Calculations on Li₂MoCl₆ (R3̄, No. 148) with r2SCAN+U+rVV10 yield a mean Mo spin magnetic moment including the spin polarization it induces of 2 μB.
With DFT (r2SCAN), we obtain for Ti₅Ir₄Cu (P4/mmm, No. 123) a 3d-projected electron count per Ti site in the occupied bands of 2.9, a centre of gravity of the occupied Ti 3d states with respect to the Fermi energy of -2.91 eV, a 5d-projected electron count per Ir site in the occupied bands of 8.0, a centre of gravity of the occupied Ir 5d states with respect to the Fermi energy of -3.97 eV, a 3d-projected electron count per Cu site in the occupied bands of 9.6 and a centre of gravity of the occupied Cu 3d states with respect to the Fermi energy of -3.36 eV.
Calculations on Nb₂IrZn (Pmmm, No. 47) with DFT (r2SCAN) yield an ε″ (interband, 0.5 eV) of 64, an ε″ (interband, 0.75 eV) of 54, an ε″ (interband, 1 eV) of 36, an ε″ (interband, 1.25 eV) of 25, an ε″ (interband, 1.5 eV) of 23 and an ε″ (interband, 2 eV) of 22.
With DFT (r2SCAN), we obtain for Ta5Nb4Fe (P4/mmm) (remark: metallic, and in good metals electrons carry most of the heat) a Pugh's ratio B/G of 3.74, a longitudinal speed of sound of 4.46 km s⁻¹, a shear wave velocity of 1.98 km s⁻¹, a mean acoustic wave velocity of 2.23 km s⁻¹, a characteristic Debye temperature Θ of 257 K and a minimum phonon thermal conductivity of 0.70 W/m-K.
With hybrid DFT (HSE06), we obtain for Ca₃Mn₂Ge₃O₁₂ garnet (I4₁/a, No. 88) a computed smallest direct band-gap energy E_g,dir of 2.87 eV.
With DFT (r2SCAN), we obtain for La2MgAg3Sn4 (P-4m2) a density ρ of 7.30 g/cm3.
Calculations on Tl₃PaGe₂Te₆ (C2/m, No. 12) with r2SCAN+rVV10 yield a ⟨V_Bader⟩(Tl) of 32.0 Å³, a ⟨V_Bader⟩(Pa) of 22.5 Å³, a ⟨V_Bader⟩(Ge) of 20.4 Å³ and a ⟨V_Bader⟩(Te) of 38.6 Å³.
Calculations on V₃SBr₇ (Cm, No. 8) with r2SCAN+U+rVV10 yield an effective mass of holes at an angle of 15° to [101̄] of 3.0 m_0, an effective mass of holes at an angle of 25° to [101] of 5.1 m_0 and a b-axis hole effective mass of 13 m_0.